First-principles data

SnGe3 (Fmm2), Ga substituting for Sn, 1 in 8 | PBEsol | substitution energy 0.0 eV
Ga7AlP3As5 (Pm) | HSE06@PBE | calculated energy gap 1.8 eV
NiLaBN (P4/nmm, tetragonal), (001) slab, 7.5 Å film | RPBE (remark: doubtful: it includes the strain energy of another functional's geometry) | surface energy σ 0.7 J/m2
Ti3Nb2CN4 (Cm) | WC | DOS near E_F (about ±0.4 eV) 0.395 states/eV per atom